First-principles data

formula & system & method & remark & mole fraction (at the temperature where the vapor pressure is 1 Torr) \\
\hline
gaseous La2(OtBu)2(C5H5)4 in the saturated vapor over solid La2(OtBu)2(C5H5)4 & molecular crystal, space group P21/c, Z = 2 in the primitive cell, hypothetical structure based on the Er analogue & r²SCAN-D4//rev-vdW-DF2 & the same calculation in rev-vdW-DF2 missed its lab check on differences between like compounds; melting and decomposition are ignored; this method overstates metal-organics' vapor pressures, on average over tenfold; a very soft mode may overstate the entropy and pressure & 0.97 \\
gaseous Bi2F10 in the saturated vapor over solid BiF5 & chain structure, space group I4/m, 1 formula unit per primitive cell & PBE0-D4//rev-vdW-DF2 & the same calculation in rev-vdW-DF2 missed its lab check on differences between like compounds; melting and decomposition are ignored; the crystal's bond lengths may be wrong, to judge by measurements & 0.58 \\
gaseous CdBr2 in the saturated vapor over solid CdBr2 & layered structure, space group P63mc, 2 formula units per primitive cell & rev-vdW-DF2 & this method missed its lab check on differences between like compounds; melting and decomposition are ignored; this functional's sublimation energies depend on the pseudopotentials & 1 \\
gaseous Ga2(C2H6NO)2(Et)4 in the saturated vapor over solid Ga2(C2H6NO)2(Et)4 (C2H6NO has SMILES NCC[O-]) & molecular crystal, space group P21/c, Z = 2 in the primitive cell, hypothetical structure based on the Al analogue & rev-vdW-DF2 & this method missed its lab check on differences between like compounds; melting and decomposition are ignored; this method overstates metal-organics' vapor pressures, on average over tenfold; the molecule's bonding changes as it leaves the crystal; this functional's sublimation energies depend on the pseudopotentials & 0.51 \\
gaseous HgI2 in the saturated vapor over solid HgI2 & layer structure, SG P42/nmc, 2 f.u./primitive cell & rev-vdW-DF2 & this method missed its lab check on differences between like compounds; melting and decomposition are ignored; the volume may be wrong, to judge by measurements; this functional's sublimation energies depend on the pseudopotentials & 1 \\